Computed values

ottemannite tin sesquisulfide, n-type carriers
functional: HSE06 with spin–orbit coupling
Seebeck coefficient at 600 K (doping 1e+18 per cm³): -677 μV/K
Seebeck coefficient at 600 K (doping 1e+19 per cm³): -478 μV/K
Seebeck coefficient at 600 K (doping 1e+20 per cm³): -280 μV/K
Seebeck coefficient at 600 K (doping 1e+21 per cm³): -92 μV/K

lithium monoarsenide in P2₁/c, no. 14, hole carriers
functional: r2SCAN with spin–orbit coupling
remark: The undoped crystal's own electrons and holes change the coefficient by 10 μV/K or more up to 10¹⁹ per cm³ at 900 K, and the second set's often at heavier doping and lower temperature too. Those values hang on the gap, and on giving electrons and holes the same relaxation time. r2SCAN usually makes a gap too narrow. HSE06 gives these bands a gap of 0.98 eV
Seebeck coefficient at 600 K (doping 1e+18 per cm³): 580 μV/K
Seebeck coefficient at 600 K (doping 1e+19 per cm³): 391 μV/K
Seebeck coefficient at 600 K (doping 1e+20 per cm³): 200 μV/K
Seebeck coefficient at 600 K (doping 1e+21 per cm³): 66 μV/K

ZrS3 in P21/m, electrons
functional: HSE06 with spin–orbit coupling
Seebeck coefficient at 600 K (doping 1e+18 per cm³): -598 μV/K
Seebeck coefficient at 600 K (doping 1e+19 per cm³): -400 μV/K
Seebeck coefficient at 600 K (doping 1e+20 per cm³): -205 μV/K
Seebeck coefficient at 600 K (doping 1e+21 per cm³): -55 μV/K

antimony telluroiodide in C2/m, no. 12, n-type carriers
functional: r2SCAN with spin–orbit coupling
remark: The undoped crystal's own electrons and holes change the coefficient by 10 μV/K or more up to 10¹⁸ per cm³ at 900 K, and the second set's often at heavier doping and lower temperature too. Those values hang on the gap, and on giving electrons and holes the same relaxation time. r2SCAN usually makes a gap too narrow. HSE06 gives these bands a gap of 1.04 eV
Seebeck coefficient at 600 K (doping 1e+18 per cm³): -495 μV/K
Seebeck coefficient at 600 K (doping 1e+19 per cm³): -300 μV/K
Seebeck coefficient at 600 K (doping 1e+20 per cm³): -130 μV/K
Seebeck coefficient at 600 K (doping 1e+21 per cm³): -45 μV/K

F₂O₆P₂Ti in P3̄m1, no. 164, n-type carriers
functional: HSE06 with spin–orbit coupling
Seebeck coefficient at 600 K (doping 1e+18 per cm³): -706 μV/K
Seebeck coefficient at 600 K (doping 1e+19 per cm³): -508 μV/K
Seebeck coefficient at 600 K (doping 1e+20 per cm³): -313 μV/K
Seebeck coefficient at 600 K (doping 1e+21 per cm³): -154 μV/K

La2MgSnO6 in R-3, holes
functional: r2SCAN with spin–orbit coupling
Seebeck coefficient at 600 K (doping 1e+18 per cm³): 822 μV/K
Seebeck coefficient at 600 K (doping 1e+19 per cm³): 624 μV/K
Seebeck coefficient at 600 K (doping 1e+20 per cm³): 425 μV/K
Seebeck coefficient at 600 K (doping 1e+21 per cm³): 227 μV/K

MoO₈TiY₂ in I4̄, no. 82, n-type carriers
functional: HSE06 with spin–orbit coupling
Seebeck coefficient at 600 K (doping 1e+18 per cm³): -756 μV/K
Seebeck coefficient at 600 K (doping 1e+19 per cm³): -558 μV/K
Seebeck coefficient at 600 K (doping 1e+20 per cm³): -360 μV/K
Seebeck coefficient at 600 K (doping 1e+21 per cm³): -165 μV/K

F₆TiTl₂ in P3̄m1, no. 164, n-type carriers
functional: HSE06 with spin–orbit coupling
remark: The electrons are so heavy that they may hop rather than move in bands, which the calculation assumes
Seebeck coefficient at 600 K (doping 1e+18 per cm³): -891 μV/K
Seebeck coefficient at 600 K (doping 1e+19 per cm³): -693 μV/K
Seebeck coefficient at 600 K (doping 1e+20 per cm³): -494 μV/K
Seebeck coefficient at 600 K (doping 1e+21 per cm³): -295 μV/K